According to r²SCAN, Sc$_{2}$CuGe (P2$_{1}$/m, no. 11) has an average energy of a set of vacancies of 1.53 eV.
According to r²SCAN, Y5Sb3 (P63/mcm) has an average energy of a set of vacancies of 1.06 eV.
At the r²SCAN level, Sc8FeCu2 (C2/m) shows an average energy of a set of vacancies of 1.68 eV.
At the r²SCAN level, Mg$_{2}$CuZn (Cmcm, no. 63) shows an average energy of a set of vacancies of 0.99 eV.
At the r²SCAN level, TaMn$_{2}$Al$_{5}$ (I4/mmm, no. 139) shows an average energy of a set of vacancies of 1.04 eV.
According to r²SCAN, Co2MnGe (Fm-3m) has an average energy of a set of vacancies of 1.24 eV.
According to r²SCAN, TiFe$_{2}$Al$_{5}$ (I4/mmm, no. 139) has an average energy of a set of vacancies of 1.24 eV.
At the r2SCAN+rVV10 level, Ca$_{2}$Au$_{2}$Bi (P4/mbm, no. 127) shows an average energy of a set of vacancies of 1.02 eV.
According to r²SCAN, Cu$_{4}$Ge (I4/m, no. 87) has an average energy of a set of vacancies of 0.66 eV.
At the r²SCAN level, Sc$_{2}$AgIn (Fm-3m, no. 225) shows an average energy of a set of vacancies of 1.38 eV.
At the r²SCAN level, Fe$_{5}$Pt (Cmmm, no. 65) shows an average energy of a set of vacancies of 1.68 eV.
At the r²SCAN level, Hf$_{3}$Fe$_{2}$Si$_{3}$ (Cmcm, no. 63) shows an average energy of a set of vacancies of 2.00 eV.